DFT results

TASK run on tetragonal Cs₂GeClBr₅ in I4mm finished: theoretical band gap = 2.17 eV
r²SCAN+D3(BJ) run on monoclinic Hg₃Zn₃Se₄Te₂ in Cm, at 1 gigapascals finished: theoretical band gap = 0.38 eV
HSE06+D3(BJ) run on trigonal Ga₂SeS in P3m1, +1.5% [11̄00] uniaxial strain finished: theoretical band gap = 1.88 eV
HSE06 run on monoclinic AlVO₄ in P2/c finished: theoretical band gap = 2.80 eV
r²SCAN+D3(BJ) run on triclinic NaAgHgGeSSe₃ in P1, (010) biaxial strain, ε = -2% finished: theoretical band gap = 0.63 eV
OFR2 run on tetragonal Ti₂W₂N₃ in I4/mmm finished: theoretical band gap = 0.00 eV
HSE06 run on orthorhombic Na₂CuAs in Cmcm finished: theoretical band gap = 1.28 eV
PBEsol run on monoclinic LiSeO₃F in C2/m, lattice parameters set to LiSO₃F values finished: theoretical band gap = 3.74 eV
WC run on trigonal La₂AgIn₃ in P3m1 finished: theoretical band gap = 0.00 eV
HLE17 run on β-MoB in Cmcm finished: theoretical band gap = 0.00 eV; vs expt.: band gap = 0 eV (β, metallic, no gap)
PBEsol+DMFT run on rhombohedral Zr₂TiTe₆ in R3̄ finished: theoretical band gap = 0.00 eV
HSE06 run on BaRh2Sb in R-3m finished: theoretical band gap = 0.00 eV
HISS run on rhombohedral Ga₂Al₃PBi₄ in R3m finished: theoretical band gap = 0.00 eV
LDA run on ZrPt in Pmma, on the lattice of TiPt finished: theoretical band gap = 0.00 eV; vs expt.: unstrained ZrPt (A3): band gap = 0 eV (a metal, no gap)
MS0 run on monoclinic BiSb₃S₄Te₂ in Cm, +1% [010] uniaxial strain finished: theoretical band gap = 0.69 eV
TASK run on CuPt-ordered Ga₂AsSb in R3m, +3% biaxial strain in (0001), no Poisson relaxation (remark: doubtful: so small a gap may close between the k-points) finished: theoretical band gap = 0.06 eV; vs expt.: unstrained GaAs0.5Sb0.5 (alloy, F-43m): band gap = 0.81 eV